Computed values

BaCaGa4O8 (space group Imm2), at a pressure of 5 GPa
functional: r²SCAN
computed minimum direct band gap: 3.966 eV

Ti3InN2 (space group P63/mmc)
functional: SevenNet-l3i5 (machine-learned potential)
volume: 13 Å³/atom

GaB3N4 (space group Pm)
functional: PBEsol
remark: without LO-TO splitting
maximum zone-center phonon frequency (no LO-TO splitting): 1224 cm-1

Na2TiWN4 (space group I-4)
functional: PBEsol
remark: doubtful
electron effective mass: 0.85 m_e